First-principles data

With rev-vdW-DF2, we obtain for the bond-breaking step MoO2Cl2* → MoO2Cl* + chlorine adatom on molybdenum (110) with a preadsorbed CO density of 7.1 nm⁻² (periodic surface cell of 1.12 square nanometres) a d(Mo–Cl) at the transition state for the bond being cleaved of 3.40 Å, a TS imaginary mode frequency with a frozen slab (absolute value) of 54 cm^-1, a net QTAIM charge on the adsorbate in the transition state of -2.08 e and a ZPE correction to the forward barrier of -0.01 eV.